Computed values

Li2B10H10 (space group P6422)
functional: r²SCAN
conduction-band effective mass: 3.20 m_e

C19H13Br2N3O2 (space group C2/c)
functional: r2SCAN+rVV10
conduction-band effective mass: 10.00 m_e

CsMgAcF6 (space group Imma)
functional: r²SCAN
conduction-band effective mass: 0.51 m_e

Cu(NO3)2 (copper(II) nitrate) (space group P-1)
functional: r2SCAN+rVV10
conduction-band effective mass: 9.00 m_e

Zn4P6N12S (space group I-43m)
functional: r²SCAN
conduction-band effective mass: 0.86 m_e

Ba2PmSbO6 (space group Fm-3m)
functional: r²SCAN
conduction-band effective mass: 0.41 m_e

NaCaBeCl5 (space group C2/c)
functional: r2SCAN+rVV10
conduction-band effective mass: 0.48 m_e

PmBr2F (space group R3m)
functional: r2SCAN+rVV10
conduction-band effective mass: 0.93 m_e